Compound; Symmetry; Case; Method; Remark; Result
tetragonal Er1 O4 Pa1; P4/mmm, no. 123; (101)-oriented surface; r²SCAN; 4f levels left out; ionization potential 6.53 eV
cubic Au1 Sb1 Sr2; Fm-3m, no. 225; -; HSE06 with spin-orbit coupling where it matters, at 300 K; -; HSE06 hole DOS mass 0.82 m_0
tetragonal ordered Ba0.5Ca0.5O; I41/amd, no. 141; -; r²SCAN; -; "calculated density 4.93 g cm⁻³; E_compound − E_competing phases 117 meV per atom; atomisation energy per atom 5.32 eV/atom"
tetragonal Be1 Ge8 Mn3 O4 S24 Sr8; I-4, no. 82; -; r²SCAN; -; "G 22 GPa; E-modulus 57 GPa"